{"compound": "ordered SnSe₁.₅S₀.₅", "space_group": "C2, monoclinic", "method": "r2SCAN", "crystal density [g/cc]": 4.425, "avg. NN distance rNN [Å]": 2.483, "lattice constant a [Å]": 11.88, "lattice parameter b [Å]": 6.107, "lattice parameter c [Å]": 6.019, "conventional unit cell angle β [°]": 119.5}